Within optB86b-vdW, a 5-layer stack of BN in Ab Ca Bc Cb Ba stacking (stacking notation starts at the bottom, capitals mark anions) (remark: not checked against measurements) is found to have a lattice constant (fixed at the lone layer's) of 2.510 Å, an interlayer binding energy (per interface) of 25.50 meV/Å², an electrostatic potential step (vacuum above minus below) of -145.9 mV and an out-of-plane 2D polarization (positive upward) of -1.292 pC/m.
The reaction Ru(tmm)(CO)3 → Ru(tmm)(CO)2* + CO (Ru(tmm)(CO)3 = tricarbonyl(trimethylenemethane)ruthenium) at a full inhibitor layer of HCOOH (bound by HCOOH + OH* → CHO2* + H2O; 1.4 per nm²) on methylated amorphous SiO2 (a model of SiOCH), with 2.8 Si-CH3 and 1.4 OH per nm² (1.45 nm² cell) was studied in HSE06-D3(BJ)//r2SCAN+rVV10 (remark: not checked against measurements; an unconfirmed saddle; one patch of a glass that a learned potential made; the slab may have a lower form), where its transition-state energy (relative to the separated reactants) equals 1.22 eV, its activation barrier (from the adsorbed state) equals 1.79 eV and its shift of the transition-state energy by the inhibitor (inhibited less uninhibited surface, each at its best site) equals 0.07 eV.
Within ωB97M-V/SMD//B3LYP-D4 with no outer waters, [In(H$_{2}$O)$_{6}$]3+ + C$_{9}$H$_{6}$NO- = [In(C$_{9}$H$_{6}$NO)(H$_{2}$O)$_{4}$]2+ + 2 H$_{2}$O (aqueous) (ligand, in any protonation state: 8-hydroxyquinolinate) (remark: this method missed its lab check; the method's mean absolute error on like measurements is 8.1 log units; a structure keeps a stray imaginary mode) is found to have a log10 of the binding constant at 25 °C of 24.0 and a standard Gibbs energy of reaction at 25 °C of -137.0 kJ/mol.
Within r²SCAN, the recoil ejection of SiF from the surface of H-terminated Si(100)-(2×1) (initially one H per dimer atom) with 6.8 H atoms per nm² replaced by F (entire SiF fragment knocked perpendicularly away from the surface, initially held by 3 Si–Si bonds with its Si atom 1.51 Å lower than the highest atom, lateral cell area 1.18 nm², 0 K) (remark: this method missed its lab check on differences between elements' cohesive energies) is found to have a frozen-atom removal energy (to take neutral SiF far away with every atom frozen) of 6.28 eV.
Within PBE0-D3(BJ), gaseous Sc(OiPr)3 is found to have a dipole moment of 0.18 D, a HOMO energy of -7.13 eV, a calculated HOMO-LUMO gap of 5.83 eV, a zero-point energy of 769.5 kJ/mol, a standard entropy at 298 K of 619 J/(mol K) and a harmonic wavenumber of the strongest infrared band of 1209 cm-1.
The reaction Zr(NMe2)4 → Zr(NMe2)3* + NMe2* (Zr(NMe2)4 = tetrakis(dimethylamido)zirconium) at a full inhibitor layer of acetic acid (bound by AcOH → C2H3O2* + ½ H2; 6.7 per nm²) on bare Cu(111) (1.48 nm² cell) was studied in r2SCAN+rVV10 (remark: an unconfirmed saddle; the inhibitors move aside, over an unknown barrier), where its reacting Zr-N distance at the transition state equals 3.58 Å, its reacting Zr-Cu distance at the transition state equals 3.80 Å and its reacting N-Cu distance at the transition state equals 2.41 Å.
the reaction BHOH* → BOH* + H* on Mo(110) was studied in harmonic transition-state theory on r2SCAN+rVV10//rev-vdW-DF2 (remark: the same calculation in rev-vdW-DF2 missed its lab check on barriers), where its log10 of the forward rate constant in s⁻¹ (200 °C) equals 12.8, its log10 of the forward rate constant in s⁻¹ (300 °C) equals 12.9, its log10 of the forward rate constant in s⁻¹ (400 °C) equals 12.9 and its log10 of the backward rate constant in s⁻¹ (300 °C, per site at unit coverages) equals 10.2.
Within HSE06 on r2SCAN geometries, an In atom (neighbours O at 2.03, 2.09, 2.09 and 2.24 Å; nearest metal In at 3.15 Å; 2.23 Å from the defect) at an O vacancy (charge +1; the missing O was bonded to 3 In and 1 Zn; nearest metals In at 2.2 Å, In at 2.2 Å, Zn at 2.7 Å, In at 2.8 Å and Zn at 3.7 Å) in amorphous In-Ga-Zn oxide (In:Ga:Zn = 10:1:1) (remark: a learned potential made the glass; this form is never the stable one in HSE06) is found to have a net s spin on the atom (in its PAW sphere) of 0.011 electrons, a net p spin on the atom (in its PAW sphere) of 0.012 electrons and a net d spin on the atom (in its PAW sphere) of 0.007 electrons.
the intermediate in the aqueous cleavage of the Si-Si bond of Si(GeH3)2(OH)-SiH3 (a cluster model of SiGe) by water (3 further explicit waters, in pure water, direct path with no adduct; at this point: with the bond broken and a new group on the center) was studied in ωB97M-V/SMD//B3LYP-D4, where its intrinsic atomic orbital charge on the central Si equals 1.09 e and its intrinsic atomic orbital charge on the leaving Si equals -0.19 e.
a free-standing (112) film of 8 cation layers cut from tetragonal (P42/nmc) ZrO2 (indexed on a 3.6 × 3.6 × 5.2 Å cell, with 1 × (O replaced by NH) on each face per 37 Å² cell) was studied in r2SCAN+rVV10 (remark: not checked against measurements; it may have no barrier to the lower form; only metastable), where its mean bond length in cation layer 1 (counted from the surface, mean of both faces) equals 2.133 Å, its mean bond length in cation layer 2 (counted from the surface, mean of both faces) equals 2.124 Å, its mean bond length in cation layer 3 (counted from the surface, mean of both faces) equals 2.173 Å and its mean bond length in cation layer 4 (counted from the surface, mean of both faces) equals 2.154 Å.
the gas-phase dissociation B(allyl)Me2 → BMe2 + allyl was studied in B2GP-PLYP-D3(BJ)//ωB97X-D3(BJ) (remark: not checked against measurements), where its bond dissociation energy at 0 K equals 3.67 eV.
Within LAK on r2SCAN geometries, an O atom (bonded to 2 In and 1 Ga at 1.86 to 2.10 Å) (the higher in coupling of 2 such) in InGaZnO$_{4}$ (amorphous, low density, 5.53 g/cm³) (non-defective cell, melt-quench realization 7) (remark: such values missed their lab check; a learned potential made the glass) is found to have a quadrupole coupling C_Q of ¹⁷O of 6.26 MHz.
The point defect $\mathrm{N_{i}}$ in beta-silicon nitride (charge 0, C1 but nearly Cs symmetry, local vibrational mode: the highest of 2, mainly a stretch of N-N) was studied in r²SCAN, where its share of the mode's kinetic energy (on the defect's N) equals 0.51, its share of the mode's kinetic energy (on an N 1.32 Å from the defect's N) equals 0.46 and its angle of the motion from the c axis (for the defect's N) equals 89 degrees.
the gas-phase dissociation AlH2(SiH3) → AlH(SiH3) + H was studied in r2SCAN-D4//ωB97X-D3(BJ) (remark: not checked against measurements), where its bond dissociation energy at 0 K equals 3.33 eV.
the gas-phase electron-impact dissociative ionization e + Mn(CO)$_{2}$ → Mn(CO)⁺ + CO + 2e was studied in B2GP-PLYP-D3(BJ)//ωB97X-D3(BJ) (remark: not checked against measurements; spin-contaminated), where its thermochemical threshold energy at 0 K equals 7.35 eV.
Within optB88-vdW//rev-vdW-DF2, an acac overlayer on the (0001) face of ruthenium (1.59 nm² cell, acac: acetylacetonate) (remark: not checked against measurements) is found to have a mean formation energy per adsorbate (4.4 per nm², against CH4(g), H2O(g) and H2(g)) of 4.37 eV.
Within ωB97M-V//ωB97X-D3(BJ), the vapor-phase elimination of atomic Cl from CH$_{2}$ClI to give CH$_{2}$I (remark: not checked against measurements) is found to have a bond dissociation energy at 0 K of 3.39 eV.
Within r²SCAN, a Si dangling bond (backed by three Si, a centre of the Pb family) near the interface of Si(110) with a SiO$_{2}$ interlayer beneath HfO$_{2}$ (0.9 Å into the Si from interface 1, the upper (110) face of Si against SiO2, total charge 0, reaction: Si• + H2 → Si-H + H) (remark: one path at one site in one model; the released atom ends up bonded, not free; only H's modes are counted; the same calculation in HSE06 missed its lab check) is found to have a zero-point correction to the forward barrier (with hydrogen) of -0.150 eV, a zero-point correction to the forward barrier (with deuterium) of -0.106 eV, a zero-point correction to the reverse barrier (with hydrogen) of -0.180 eV, a zero-point correction to the reverse barrier (with deuterium) of -0.127 eV, a zero-point correction to the reaction energy (with hydrogen) of 0.030 eV and a zero-point correction to the reaction energy (with deuterium) of 0.021 eV.
Within B2GP-PLYP-D3(BJ)//ωB97X-D3(BJ), the gas-phase dissociative ionization e⁻ + InBr3(PMe3) → InBr3⁺ + PMe3 + 2 e⁻ (remark: not checked against measurements) is found to have a thermochemical threshold energy at 0 K of 11.72 eV.
Within r2SCAN+rVV10, the ligand transfer F* + BCl3 → Cl* + BFCl2, which hands Cl to a top Zn atom (originally bonded to 5 F) on ZnF$_{2}$(110) slab (periodic surface cell, 1.65 nm² in area) is found to have a length of the new Cl-Zn bond in the product of 2.54 Å.
Within r2SCAN+rVV10, BuOH adsorbed on W(110), with half a layer of O in threefold hollows (2×1) (coverage 0.88 per nm², intact) (remark: not checked against measurements) is found to have an adsorption energy (negative if bound) of -1.20 eV.
Within r²SCAN, the $\mathrm{V_{Mg}}$–$\mathrm{H_{i}}$ pair in magnesium oxide (MgO) (q = -1, C_4v) is found to have a bond length H-O (at the defect) of 0.983 Å, a distance H···O (to the nearest acceptor that the defect's H faces) of 2.44 Å and a net spin moment of 0 μB.
the reaction AlH3(N(CH3)3)* → AlH3* + N(CH3)3* on Al/Ni-terminated NiAl(110) precovered with 12.8 Al per nm² (slab area 0.94 × 10⁻¹⁴ cm² per cell) was studied in harmonic transition-state theory on rev-vdW-DF2 (remark: this method missed its lab check on clean surfaces' barriers; only an estimate, as no saddle converged; may be too fast, as any rise to the separated fragments isn't counted), where its log10 of the forward rate constant in s⁻¹ (200 °C) equals 8.7, its log10 of the forward rate constant in s⁻¹ (300 °C) equals 9.7, its log10 of the forward rate constant in s⁻¹ (400 °C) equals 10.4 and its log10 of the reaction probability per collision from the gas (300 °C) equals 0.0.
Within r²SCAN, polar orthorhombic ZrO$_{2}$ (S.G. 29, Pca21), 1.56% O site vacancies, uncompensated ((001) film, ε$_{biaxial}$ = 0%, Zr$_{32}$O$_{63}$ per cell) (remark: not checked against measurements) is found to have a calculated band gap (counting any defect levels) of 1.67 eV.
a-In-Ga-Zn-O (In:Ga:Zn = 1:1:2) containing an H_i defect (S3 (162-atom structural model)) was studied in HSE06 + transition-state theory with r2SCAN prefactors (remark: a learned potential made the glass; the activation energy is too high, to judge by measurements), where its activation energy of the defect's diffusivity (charge +1, 100 to 400 °C) equals 1.03 eV and its log10 of the diffusivity's Arrhenius prefactor in cm²/s (charge +1, 100 to 400 °C) equals -1.5.
layered hexagonal (held flat) Al0.75Sc0.25N with La on 16.7% of the cation sites (clamped to the wurtzite phase's (0001) plane at +1% biaxial strain, one quasi-random Al28Sc12La8N48 cell) was studied in HSE06 on r2SCAN+rVV10 geometries (remark: not checked against measurements), where its highest filled level relative to the wurtzite film's (aligned at the anions) equals 0.46 eV and its lowest empty level relative to the wurtzite film's (aligned at the anions) equals -0.47 eV.
ligand dissociation RhO(acac)* → acac* + RhO* on the (211) facet of Rh (acac: acetylacetonate) was studied in rev-vdW-DF2 (remark: this method missed its lab check), where its activation barrier from the adsorbed reactant equals 0.30 eV.
Within HISS, a vacancy of O in HfO2 (space group Pca21) (on the O site with 4 Hf neighbours at a mean 2.18 Å, net spin 0 μB at charge 0 and 1 μB at charge -1) (remark: such barriers missed their lab check, and real ones can be far lower) is found to have a Marcus capture barrier (electron capture at charge 0) of 0.00 eV.
the gas-phase reaction TiHI3 → TiI2 + HI was studied in transition-state theory on ωB97M(2)//PBE0-D3(BJ) (remark: not checked against measurements; the functionals disagree widely; the products need a change of spin), where its log10 of the high-pressure rate constant in s⁻¹ (200 °C) equals -9.5, its log10 of the high-pressure rate constant in s⁻¹ (300 °C) equals -5.3 and its log10 of the high-pressure rate constant in s⁻¹ (400 °C) equals -2.4.
Within r2SCAN+rVV10//rev-vdW-DF2, the elementary step SiI$_{2}$N(CH$_{3}$)$_{2}$* → N(CH$_{3}$)$_{2}$* + SiI$_{2}$* over the Si termination of hexagonal MoSi$_{2}$(10$\bar{1}$1) (remark: the same calculation in rev-vdW-DF2 missed its lab check; the barrier may be too low, as DFT didn't follow the whole path) is found to have an activation barrier from the adsorbed reactant of 0.42 eV.
Within HSE06, the point defect $\mathrm{Ga_{N}}$ in gallium nitride (GaN) (charge 0, spin 1, about C3v symmetry, nucleus: Ga with 3 N at 1.96 to 1.97 Å and 1 Ga at 2.22 Å, 2.22 Å from the atom with the most spin) (remark: the isotropic part lacks core polarization) is found to have an isotropic ⁶⁹Ga hyperfine coupling a of -78.2 MHz and an axial ⁶⁹Ga hyperfine coupling b (A∥ = a + 2b) of -1.38 MHz.
Within PBEsol on r2SCAN+rVV10 geometries, a shorted capacitor of polar (Pca21) Hf0.5Zr0.5O2 (001) between Mo(110) electrodes (8 cation planes thick, ordered alloy, bcc Mo strained to fit the film, single domain, polarization counted from cubic fluorite, with Si in place of all the outermost cations at its top interface) (remark: not checked against measurements; an interface reacted) is found to have a difference between the polarities in the two interfaces' mean electron barrier (polarized up minus down) of -0.27 eV and an energy difference between the polarities (polarized up minus down) of 0.15 J/m².